First-principles data

Compound, Space group, Case, Functional, Remark, Result
Mo4GaGeC2, P-6m2, -4.5% uniaxial strain along [0001], PET-MAD-S 1.6 (machine-learned potential), -, volume per atom 13.1 A^3/atom
Cr1 Pt3, I4/mmm, NSP calculation, r2SCAN meta-GGA, doubtful: it includes the strain energy of another functional's geometry, energy referenced to the state obtained from a ferromagnetic (FM) initial guess 1101 meV per Cr atom